First-principles data

Calculations on a 2D sheet of PbSnSe₃ (uniaxial ΔL/L0 = +1.2% along the in-plane direction orthogonal to a shortest lattice vector) with PBE (remark: doubtful) yield a WF of 5.70 eV.

With PBE, we obtain for a 2D sheet of VSnSSe₃ a WF of 5.47 eV.

Calculations on a sheet of SiGeS2Se2 with PBE+D3(BJ) (remark: doubtful) yield a WF of 5.52 eV.

With PBEsol, we obtain for a 2D sheet of tantalum disulphide (TaS₂) (strained -1.6% along both in-plane axes) a WF of 5.91 eV.

Calculations on a 2D sheet of ReMoTe₄ with r2SCAN+SOC yield a WF of 4.43 eV.

Calculations on a 2D sheet of RuFeBr₆ with PBEsol (remark: doubtful) yield a WF of 5.74 eV.

Calculations on a 2D sheet of copper monoxide (CuO) with LDA yield a WF of 5.59 eV.

With PBEsol, we obtain for a 2D sheet of MoTeSe (lattice fixed to that of SnTeSe) a WF of 4.98 eV.

With PBE, we obtain for a 2D sheet of NbWSe₄ (strained +1% along both in-plane axes) a WF of 5.37 eV.

With LDA, we obtain for a 2D sheet of WVTe₄ (lattice fixed to that of WMoTe₄) (remark: doubtful) a WF of 5.07 eV.

With r2SCAN, we obtain for a 2D sheet of NaGaSSe (remark: doubtful) a WF of 5.21 eV.

Calculations on a 2D sheet of WVS₄ with PBEsol yield a WF of 5.90 eV.

With WC, we obtain for a sheet of Re2SSe3 (remark: doubtful) a WF of 4.39 eV.

With PBEsol, we obtain for a 2D sheet of ordered TiCl₁.₅Br₁.₅ (remark: doubtful) a WF of 5.06 eV.

Calculations on a sheet of HfMoSe4 with PBEsol yield a WF of 5.66 eV.

With PBEsol, we obtain for a 2D sheet of niobium(IV) sulfide (NbS₂) a WF of 5.35 eV.